DFT results

interstitial carbon at the (221)[1-10] Σ9 symmetric tilt grain boundary of CsCl-type NiAl, 0.74 nm² per solute atom
functional: DFT-PBEsol
remark: not checked against measurements
segregation energy from an interstitial site in bulk NiAl (negative if bound) (most stable site): -1.06 eV